Formula  Symmetry  Theory  Result  measured
tetragonal BaMgCuSn2  No. 119  r2SCAN  reflectance (450 nm) 45 %; reflectance (550 nm) 50 %; reflectance (633 nm) 45 %; reflectance (650 nm) 44 %  -
monoclinic LaPSe4  No. 11  r2SCAN+rVV10  bulk modulus 22 GPa  -
rhombohedral Bi6O8S  No. 148  r2SCAN shifted to the HSE06 gap  refractive index at long wavelengths 2.46; electronic permittivity 6.03; refractive index at 589 nm 2.62; birefringence at long wavelengths 0.018; birefringence at 589 nm 0.036; Abbe number 11  -
trigonal Tl2Pt3SnS6  No. 164  r2SCAN shifted to the HSE06 gap  calculated onset above band gap 0.34 eV; onset of direct absorption at 10 per μm 2.41 eV; direct absorption at 589 nm 0.76 per μm; efficiency of an ideal solar cell 0.5 μm thick by direct absorption 18.1 %  -
orthorhombic CaGa  No. 62  r2SCAN  electrons per atom (filled shells, Ga 4s) 1.4; band centre from the Fermi level (filled shells, Ga 4s) -6.00 eV; electrons per atom (filled shells, Ga 4p) 2.9; band centre from the Fermi level (filled shells, Ga 4p) -1.66 eV  -
orthorhombic Ca2AuGa5  No. 63  r2SCAN  interband ε2 (3 eV) 17; interband ε2 (5 eV) 4.8  -
perovskite manganese(II) titanate  -  r2SCAN+U  bulk modulus 205 GPa  bulk modulus 227 GPa (perovskite (GdFeO3 type), MnTiO3 III, 298 K, compressibility)
rhombohedral Na3Tl2I5  No. 166  r2SCAN+rVV10  electrons per atom (filled shells, Tl 6s) 2.0; band centre from the valence band top (filled shells, Tl 6s) -4.12 eV; electrons per atom (filled shells, Tl 6p) 0.9; electrons per atom (filled shells, I 5p) 5.5; band centre from the valence band top (filled shells, I 5p) -1.65 eV  -
tetragonal TbRh2Si2  No. 139  r2SCAN  reflectance (450 nm) 40 %; reflectance (550 nm) 55 %; reflectance (633 nm) 56 %; reflectance (650 nm) 58 %  -
hexagonal TiMn2  No. 194  r2SCAN  mean Bader charge (Ti) 1.19 e; mean Bader charge (Mn) -0.59 e  -
orthorhombic LaY2Ni  No. 63  r2SCAN  net moment 0.24 μB/atom  -
rhombohedral NdAl3(BO3)4 (neodymium aluminum borate)  No. 155  r2SCAN shifted to the HSE06 gap  refractive index at 589 nm (across c) 1.76; refractive index at 589 nm (along c) 1.70  refractive index 1.79 (huntite, in the basal plane), refractive index 1.72 (huntite, along c)
monoclinic U2CmO6  No. 9  r2SCAN+U  energy of formation -3.66 eV/atom  -
tetragonal C28H32ClCuN8S4  No. 82  r2SCAN+rVV10  electron mass (in the ab plane) 15 m_e; electron mass (along c) 6.4 m_e  -
Rb2PuSi3O9  P63/m  r2SCAN  net moment 0.27 μB/atom  -
triclinic CsSb2S4  No. 2  r2SCAN+rVV10  gap slope with pressure -108 meV/GPa; calculated gap slope with log volume 2.09 eV; calculated least direct gap slope with log volume 1.39 eV; hydrostatic bulk modulus 19.4 GPa  -